When an O atom (bonded to 2 Ga and 1 Zn; 2.87 Å from the defect) at an O vacancy holding two H (charge 0; as two H on metals; the missing O was bonded to 1 Ga and 3 Zn; nearest metals Zn at 2.0 Å, Ga at 2.2 Å, Zn at 2.3 Å, Zn at 2.3 Å and Ga at 3.3 Å) in amorphous oxide of Ga and Zn in the atomic ratio 1:2 is calculated with HSE06 on r²SCAN geometries (remark: such values missed their lab check; a learned potential made the glass), the ¹⁷O quadrupolar coupling constant C_Q is 5.38 MHz. When an O atom (bonded to 3 In; 2.44 Å from the defect) at an O vacancy holding two H (charge 0; as two H on metals; the missing O was bonded to 3 In and 1 Ga; nearest metals Ga at 2.1 Å, In at 2.2 Å, In at 2.2 Å, In at 2.3 Å and In at 3.6 Å) in amorphous In-Ga oxide (In:Ga = 3:1) is calculated with LAK on r²SCAN geometries (remark: such values missed their lab check; a learned potential made the glass), the ¹⁷O quadrupolar coupling constant C_Q is 3.30 MHz. When an O atom (bonded to 3 Zn; 2.96 Å from the defect) at interstitial H (charge -1; as H on metal; nearest metals Ga at 1.6 Å, Zn at 1.8 Å, Zn at 3.0 Å, Ga at 3.4 Å and Ga at 3.4 Å) in amorphous oxide of Ga and Zn in the atomic ratio 2:1 is calculated with r2SCAN meta-GGA (remark: such values missed their lab check; a learned potential made the glass; usually not the lowest form at this charge), the ¹⁷O quadrupolar coupling constant C_Q is -2.41 MHz and the asymmetry parameter η of the electric field gradient tensor is 0.62. When an O atom (bonded to 1 Ga and 2 Zn; to 1 Ga and 3 Zn without the defect; 2.86 Å from the defect) at an O vacancy with one H 4.0 Å away (charge -1; as H on metal; the missing O was bonded to 2 Ga and 2 Zn; the metals nearest to the vacant site are Ga at 1.3 Å, Zn at 1.8 Å, Zn at 2.0 Å, Zn at 3.1 Å and Ga at 3.6 Å) in amorphous 1:3:6 indium-gallium-zinc oxide is calculated with HSE06 on r²SCAN geometries (remark: such values missed their lab check; a learned potential made the glass; metals trap two of the electrons, and in HSE06 such forms are almost never as stable as charge +1; includes a lasting rearrangement of the glass), the ¹⁷O quadrupolar coupling constant C_Q is 4.58 MHz.